{"formula": "tetragonal Cu3BiS4", "sg": "I-42m", "case": "(110) surface, terminated by half a plane of S over BiCuS2", "xc": "r²SCAN", "work function [eV]": 4.86}
{"formula": "Sr2Pd", "sg": "Pnma", "case": "(101) surface, ending in Pd over Sr", "xc": "r²SCAN", "work function [eV]": 2.46}
{"formula": "triclinic V2GaO5", "sg": "P-1", "case": "(010) surface, terminated by 2 O over V2O2", "xc": "r²SCAN", "work function [eV]": 4.49}
{"formula": "hexagonal AuCaP", "sg": "P63/mmc", "case": "(10-10) surface, terminated by half a plane of Ca over AuP", "xc": "r²SCAN", "work function [eV]": 2.11}
{"formula": "WGe2", "sg": "Pnma", "case": "(100) surface, ending in Ge over Ge and 2 W", "xc": "r²SCAN", "work function [eV]": 4.96}
{"formula": "tetragonal Ta2Si", "sg": "I4/mcm", "case": "(100) surface, terminated by Ta over Ta", "xc": "r²SCAN", "work function [eV]": 3.89}
{"formula": "cubic Hf3Si", "sg": "Pm-3m", "case": "(100) surface, terminated by 2 Hf over HfSi", "xc": "r²SCAN", "work function [eV]": 4.52}
{"formula": "hexagonal GaZnLa", "sg": "P63/mmc", "case": "(10-10) surface, terminated by ZnGa over ZnGa", "xc": "r²SCAN", "work function [eV]": 4.03}
{"formula": "C14 Fe2Ti", "case": "(0001) surface, terminated by Fe over Ti", "xc": "r²SCAN", "work function [eV]": 3.66}
{"formula": "La3Ag2In4", "sg": "C2/m", "case": "(20-1) surface, ending in half a plane of La over Ag", "xc": "r²SCAN", "work function [eV]": 2.91}
{"formula": "cubic V6SiSb", "sg": "Pm-3", "case": "(110) surface, terminated by V over V and 2 V", "xc": "r²SCAN", "work function [eV]": 3.74}
{"formula": "orthorhombic IrSnAuS3", "sg": "Cmcm", "case": "(001) surface, terminated by AuSnS over S", "xc": "r²SCAN", "work function [eV]": 4.54}